compound & case & theory & remark & log10 of the high-pressure-limit rate constant (cm³ molecule⁻¹ s⁻¹) at 100 °C & log10 of the high-pressure-limit rate constant (cm³ molecule⁻¹ s⁻¹) at 200 °C & log10 of the high-pressure-limit rate constant (cm³ molecule⁻¹ s⁻¹) at 300 °C & log10 of the high-pressure-limit rate constant (cm³ molecule⁻¹ s⁻¹) at 400 °C \\
\hline
ligand-exchange pathway from Nb(CH$_{3}$)$_{3}$Cl$_{2}$ + SiH$_{2}$Cl$_{2}$ to Nb(CH$_{3}$)$_{2}$Cl$_{3}$ + SiH$_{2}$ClCH$_{3}$ in the gas phase & - & transition-state theory with Eckart tunneling on ωB97M-V//ωB97X-D3(BJ) & not checked against measurements & -36.1 & -31.7 & -28.8 & -26.7 \\
gas-phase ligand exchange Al(CH3CH(CH3)O)(CH3)2 + SiH3N(CH3)2 → Al(CH3CH(CH3)O)(N(CH3)2)(CH3) + SiH3CH3 & - & transition-state theory with Eckart tunneling on PBE0-D3(BJ)//ωB97X-D3(BJ) & not checked against measurements & -19.0 & -18.7 & -18.5 & -18.3 \\
the gas-phase ligand exchange SiCl4 + SiH4 → SiHCl3 + SiH3Cl & - & transition-state theory with Eckart tunneling on PBE0-D3(BJ)//ωB97X-D3(BJ) & not checked against measurements & -37.0 & -31.9 & -28.5 & -26.2 \\
gas-phase reaction HCl + cyclo[OSiH2OSiH2] → HOSiH2OSiH2Cl & second reactant: a molecular model of a siloxane ring of two Si; surface modeled: silica & transition-state theory with Eckart tunneling on CCSD(T)//ωB97X-D3(BJ) & not checked against measurements; part of the path wasn't followed, so the barrier may be higher & -19.4 & -17.9 & -17.0 & -16.3 \\
gas-phase reaction WCl5 + Si(CH3)(OSiH3)3 → W(CH3)Cl4 + SiCl(OSiH3)3 & second reactant: a molecular model of a methyl; surface modeled: a low-k organosilicate & transition-state theory with Eckart tunneling on ωB97M-V//ωB97X-D3(BJ) & not checked against measurements; strong spin-orbit coupling is left out & -36.5 & -32.2 & -29.4 & -27.5 \\
gas-phase reaction Si(CH3)2(N(CH3)2)2 + SiH(OSiH3)3 → Si(CH3)2(N(CH3)2)(Si(OSiH3)3) + HN(CH3)2 & second reactant: a molecular model of a hydride; surface modeled: silica & transition-state theory with Eckart tunneling on PW6B95-D3(BJ)//ωB97X-D3(BJ) & not checked against measurements & -42.2 & -36.7 & -33.1 & -30.5 \\
gas-phase protolysis MoO2Br2 + (CH3)2NNH2 → MoO2(CH3N(CH3)NH)Br + HBr & - & transition-state theory with Eckart tunneling on ωB97M-V//ωB97X-D3(BJ) & this method missed its lab check on rates & -17.5 & -17.2 & -16.9 & -16.8 \\
the gas-phase ligand exchange MoO2Cl2 + Al(CH3)3 → MoO2(CH3)Cl + Al(CH3)2Cl & - & transition-state theory with Eckart tunneling on PW6B95-D3(BJ)//ωB97X-D3(BJ) & not checked against measurements; overstated, as the saddle lies below the reactants & -10.1 & -11.1 & -11.7 & -12.2 \\
gas-phase ligand exchange Ru(Me-amd)2(CO)2 + Si2H6 → RuH(Me-amd)(CO)2 + CH3NC(CH3)N(CH3)SiH2SiH3 & Me-amd: N,N'-dimethylacetamidinate & transition-state theory with Eckart tunneling on r²SCAN-D4//ωB97X-D3(BJ) & not checked against measurements & -27.9 & -25.5 & -23.9 & -22.7 \\
protonolysis channel of the gas-phase Al(CH$_{3}$)$_{3}$ + HN(CH$_{3}$)$_{2}$ reaction leading to Al(N(CH$_{3}$)$_{2}$)(CH$_{3}$)$_{2}$ + CH$_{4}$ & - & transition-state theory with Eckart tunneling on CCSD(T)//ωB97X-D3(BJ) & the same calculation in ωB97M-V missed its lab check on rates & -16.3 & -15.9 & -15.6 & -15.4 \\
ligand-exchange pathway from TiCl$_{4}$ + SiH$_{2}$I$_{2}$ to TiCl$_{3}$I + SiH$_{2}$ClI in the gas phase & - & transition-state theory with Eckart tunneling on ωB97M-V//ωB97X-D3(BJ) & not checked against measurements & -29.8 & -26.7 & -24.6 & -23.1 \\
silyl-transfer reaction SiCl$_{4}$ + Si$_{2}$H$_{6}$ → SiH$_{3}$SiCl$_{3}$ + SiH$_{3}$Cl in the gas phase & - & transition-state theory with Eckart tunneling on ωB97M-V//ωB97X-D3(BJ) & not checked against measurements & -51.1 & -43.3 & -38.1 & -34.5 \\
ligand-exchange pathway from HfCl$_{4}$ + Si$_{2}$H$_{6}$ to HfHCl$_{3}$ + SiH$_{3}$SiH$_{2}$Cl in the gas phase & - & transition-state theory with Eckart tunneling on CCSD(T)//ωB97X-D3(BJ) & not checked against measurements; its basis overbinds saddles with such heavy atoms, so the barrier is probably too low & -30.9 & -27.4 & -25.1 & -23.5 \\
the gas-phase ligand exchange TiCl4 + SiH2Cl2 → TiHCl3 + SiHCl3 & - & transition-state theory with Eckart tunneling on ωB97M-V//ωB97X-D3(BJ) & not checked against measurements; part of the path wasn't followed, so the barrier may be higher & -30.6 & -27.3 & -25.0 & -23.5 \\
gas-phase reaction Ru(EtCp)(dmpd) + Si(OH)(NH2)3 → Ru(OSi(NH2)3)(EtCp) + Hdmpd & second reactant: a molecular model of a silanol on nitride; surface modeled: silicon nitride; Hdmpd: 2,4-dimethyl-1,3-pentadiene, dmpd: 2,4-dimethylpentadienyl & transition-state theory with Eckart tunneling on ωB97M-V//ωB97X-D3(BJ) & not checked against measurements; part of the path wasn't followed, so the barrier may be higher & -28.0 & -25.6 & -24.0 & -22.9 \\
gas-phase conversion of SiH$_{2}$Cl$_{2}$ to SiHCl$_{2}$OOH via protonolysis by H$_{2}$O$_{2}$ with release of H$_{2}$ & - & transition-state theory with Eckart tunneling on PBE0-D3(BJ)//ωB97X-D3(BJ) & the same calculation in ωB97M-V missed its lab check on rates & -30.8 & -27.4 & -25.1 & -23.5 \\